Compound & Symmetry & System & Method & Remark & Result \\
\hline
perovskite SrHfO3 with 1 Mg for Sr in 8 formula units & - & stress-free, space group Pm, pseudocubic axes a ≤ b ≤ c, single domain at 0 K and fixed strain & LDA & the same calculation in r2SCAN+rVV10 missed its lab check & average total (electronic + ionic) dielectric constant 25.5; static κ along the a axis 25.5; static permittivity in the b direction 25.8; static dielectric constant along c 25.2 \\
non-crystalline InGaZnO$_4$ & - & O atom (neighbours Ga at 1.83 Å (which has 4 O), Zn at 1.95 Å (4 O), In at 2.06 Å (5 O); 2.53 Å from the defect) at an O vacancy (charge 0; the missing O was bonded to 1 In and 2 Zn; nearest metals Zn at 1.9 Å, In at 1.9 Å, Zn at 2.3 Å, Ga at 2.8 Å and Ga at 3.0 Å) & HSE06 on r2SCAN geometries & such values missed their lab check; a learned potential made the glass & NQCC C_Q for ¹⁷O 5.88 MHz; η$_Q$ 0.42 \\
m-HfO$_2$ (110) slab in vacuum (P21/c, 8 cation layers) & - & each face losing 2 O per 38 Å² and gaining 2 F for every O lost & one-shot HSE06 on r2SCAN+rVV10 orbitals and geometries & not checked against measurements; the k-mesh can miss a band edge & E$_{ea}$ relative to the bulk conduction-band edge (mean of both sides) 4.81 eV \\
Ir_4 cluster on monolayer WS$_2$ & - & lowest-energy isomer identified, without surface reaction & r2SCAN+rVV10 & this method missed its lab check & average adatom–adatom binding energy per atom of the cluster, isolated-adatom reference (positive = attractive) 1.46 eV; energy required to detach a single atom from the cluster onto the bare surface as an isolated adatom 2.35 eV; E$_f$/atom, referenced to the bulk metal 3.32 eV; average binding energy per atom of the supported cluster, free-atom reference (positive = bound) 4.26 eV \\
MnP-type NiSi (110) twin boundary with Mn in place of Ni & - & solute coverage of 1.47 nm⁻² & r2SCAN + Landauer transport & this method missed its lab check on pure metals' clean boundaries; the functionals differ widely on the added resistance; what a magnetic solute adds depends strongly on the functional; the functionals differ on the solute's moment; may not be converged & RA of the spin-up channel alone 2.47 fΩ m²; RA of the spin-down channel alone 2.78 fΩ m² \\
diamond cubic Si & Fd-3m & Bi on Si's site next to Ga on Si's site, charge 0, atom: Si with 3 Si at 2.34 Å and 1 Ga at 2.36 Å, 2.4 Å from the defect & PBEsol ΔSCF on r2SCAN geometries & such values missed their lab check; one k-point can split like atoms by about 0.3 eV; the frozen core may make Si's shifts 10 to 20% too large & change in silicon 2p binding energy from its perfect-crystal value -0.33 eV \\
reaction OsS$_2$(g) + e⁻ → OsS⁺(g) + S⁻(g) + e⁻ & - & - & ωB97M-V//ωB97X-D3(BJ) & not checked against measurements; a ground state's spin is unsure & thermodynamic threshold energy at 0 K 11.00 eV \\
the gas-phase reaction GaPh3 → GaPh2 + Ph & - & - & PBE0-D3(BJ) & not checked against measurements & BDE_298 358.1 kJ/mol; reaction entropy at a temperature of 298 K and a pressure of 1 bar 207 J/(mol K) \\
polar orthorhombic (Pca21) ZrO2 & - & (001) film at -3% biaxial strain, single domain, axis 1 the long one and 3 along the polarization as counted from fluorite & r²SCAN & not checked against measurements & elastic stiffness coefficient c11 (Voigt notation) 467 GPa; elastic stiffness coefficient c22 (Voigt notation) 392 GPa; elastic stiffness coefficient c33 (Voigt notation) 421 GPa; elastic stiffness coefficient c23 (Voigt notation) 160 GPa; elastic stiffness coefficient c13 (Voigt notation) 144 GPa; elastic stiffness coefficient c12 (Voigt notation) 215 GPa \\
Σ9 (114)[1-10] symmetric tilt grain boundary in CsCl-type IrAl & - & - & r²SCAN & not checked against measurements & work of separation, W$_{sep}$ 4.03 J/m2 \\
the aqueous oxidation of the Si-Si bond of Si(GeH3)(SiH3)(OH)-SiH3 (a cluster model of SiGe) by H2O2 & - & 3 further explicit waters, etchant at 1 mol/L, multistep oxidation & PBE0-D3(BJ)/SMD//B3LYP-D4 & this method missed its lab check & Gibbs free energy of activation ΔG‡ at 25 °C for the greatest climb from the reactants or any previously reached minimum 91.1 kJ/mol; log10 of the per-bond transition state theory rate in s⁻¹ at 25 °C in 1 M etchant -3.2 \\
α-cristobalite SiO$_2$(101) surface with 4.9 single silanol groups per nm² & - & surface O atom (bonded to H and Si, and to Zn of the adsorbate; 0.1 Å below the adsorbate-free surface's top heavy atom) beside the adsorbed product of the step Zn-O-H* + Hf(NMe2)4 → Zn-O-Hf(NMe2)3* + HNMe2 (earlier: ZnMe2 binds at O-H and loses Me as CH4, then H2O replaces the grafted group's Me with OH, releasing CH4), 0.61 nm⁻² coverage & HSE06 ΔSCF on r2SCAN+rVV10 geometries & its lab check passed, but had no case like this; the product may have lower forms & O 1s XPS peak position on a binding-energy scale zeroed at the adsorbate-free surface's vacuum level and calibrated with one measured line 539.23 eV; ΔBE(O 1s) vs. the substrate peak 1.28 eV \\
O segregated at the Σ9 (221)[1$\bar{1}$0] symmetric tilt grain boundary in fcc Cu & - & solute replacing Cu at the GB plane, 0.77 nm² of boundary per solute atom & r²SCAN & this method missed its lab check & solute segregation energy, referenced to an interstitial site in bulk Cu (negative values favour segregation) -0.64 eV \\
CH$_3$I(ads) on CoSi$_2$(110) with Co/Si termination & - & - & detailed balance with unit sticking on r2SCAN+rVV10//rev-vdW-DF2 & the same calculation in rev-vdW-DF2 missed its lab check on binding energies & desorption rate constant at 200 °C, log10(k/s⁻¹) 6.4; desorption rate constant at 300 °C, log10(k/s⁻¹) 7.9; desorption rate constant at 400 °C, log10(k/s⁻¹) 8.8 \\
substitutional defect Ni_Pt in an unsupported 1T-PtS$_2$ sheet one monolayer thick & - & - & HSE06 & a hybrid suits the metal reservoir poorly; a lower bound, as the guest's own compounds aren't counted; not checked against measurements & neutral defect formation energy (Pt-rich, Ni from fcc Ni) 0.90 eV; neutral defect formation energy (S-rich, Ni from fcc Ni) -0.54 eV \\
amorphous Al2O3 with 7.2 OH per nm², carrying the product of Mo(cht)(CO)3 → Mo(cht)(CO)2* + CO & - & H2 adsorbed, surface cell area 1.11 nm² & transition-state theory on optB88-vdW//r2SCAN+rVV10 & not checked against measurements; one patch of a glass that a learned potential made; the slab has a lower form & Arrhenius activation energy E$_a$,des for desorption of the intact molecule, T = 250 °C 0.07 eV; lg(k$_{des}$/s⁻¹), molecular desorption, T = 150 °C 12.4; lg(k$_{des}$/s⁻¹), molecular desorption, T = 250 °C 12.6; lg(k$_{des}$/s⁻¹), molecular desorption, T = 350 °C 12.7; lg(k$_{des}$/s⁻¹), molecular desorption, T = 450 °C 12.8 \\